| crystal | space group | system | theory | result | expt. |
|---|---|---|---|---|---|
| CsKTa₂Se₆ | Cm | - | r2SCAN+rVV10 | density 5.80 g/cm3; formation energy ΔE_cp relative to the most competing phases 5 meV per atom; energy of cohesion 4.59 eV/atom | - |
| MnWO₃F₃ | P1 | - | r2SCAN+U | density 5.48 g/cm3; formation energy ΔE_cp relative to the most competing phases 18 meV per atom | - |
| KBF₄ (potassium fluoroborate) | I-42m | - | DFT-PBE | density 2.10 g/cm3; formation energy ΔE_cp relative to the most competing phases -240 meV per atom; energy of cohesion 4.98 eV/atom | KBF4 (orthorhombic, Pnma): density 2.505 g/cm³ (298 K) |
| BaRh₂Sb₂ | I4/mmm | no spin | DFT-r2SCAN | density 7.80 g/cm3; energy of cohesion 4.37 eV/atom; total density of states (TDOS) at E_F 0.75 per eV per atom | - |
| LiNi₂P₂ | I4/mmm | - | DFT-r2SCAN | density 4.85 g/cm3; formation energy ΔE_cp relative to the most competing phases -13 meV per atom; energy of cohesion 4.18 eV/atom; total density of states (TDOS) at E_F 0.48 per eV per atom | - |
| TiVAs₂ | P-3m1 | - | DFT-r2SCAN | density 5.98 g/cm3; formation energy ΔE_cp relative to the most competing phases 6 meV per atom; energy of cohesion 4.63 eV/atom; total density of states (TDOS) at E_F 0.53 per eV per atom | - |
| LiC₂ | P6/mmm | - | DFT-PBE | density 2.53 g/cm3; formation energy ΔE_cp relative to the most competing phases 188 meV per atom; energy of cohesion 5.59 eV/atom; total density of states (TDOS) at E_F 0.08 per eV per atom | - |
| Rb₂In₃ | I4/mmm | - | DFT-r2SCAN | density 4.49 g/cm3; formation energy ΔE_cp relative to the most competing phases -11 meV per atom; energy of cohesion 2.01 eV/atom | - |